r2SCAN+rVV10 gives Fm-3m HoAs (100) deposited on Fm-3m Pt (100), lattice match 4 a W_sep of 3.21 J m-2, a shortest interatomic distance across the interface of 2.72 Å and a ΔΦ (HoAs relative to Pt) of -1.82 eV. r2SCAN+rVV10 predicts that F-43m SiC(100) on Fd-3m ZnGa2O4(100), fit 2 has a W_sep of 6.38 J m-2, a shortest interatomic distance across the interface of 1.70 Å and an interfacial dipole shift of 1.30 eV. r2SCAN+rVV10 gives Pm-3m LaPd3 (100) deposited on Fm-3m YSe (100) a W_sep of 2.47 J m-2, a shortest interatomic distance across the interface of 2.87 Å and a ΔΦ (LaPd3 relative to YSe) of 2.31 eV. r2SCAN+rVV10 gives Fm-3m Al (111) deposited on Fm-3m HfO2 (111) (remark: this method failed a lab check: work of separation) a W_sep of 0.945 J m-2.